DFT results

Nb-Mn-Al compound NbMn2Al in Fm-3m, +0.5% equibiaxial strain in (001) | GGA-PBE | mass per unit volume 7.036 g/cc | mean nearest-neighbor separation 2.602 Å | shortest Nb–neighbor distance in the first coordination shell 2.602 Å | d_max from Nb to its first coordination shell 2.602 Å | out-of-plane strain ε⊥ for the (001) orientation -0.468 %